Calculated properties

With DFT-PBEsol, we obtain for Hg$_{5}$ZnTe$_{6}$ [I222] a ΔH$_{f}$ of -0.11 eV/atom. Calculations on indium monoselenide (InSe) [I4/mmm] with HSE06+D3(BJ) (remark: doubtful: it includes the strain energy of another functional's geometry) yield a ΔH$_{f}$ of -0.58 eV/atom. Measurements on InSe (phase not stated) find a formation enthalpy of -28.2 kcal/mol (298 K, combustion calorimetry).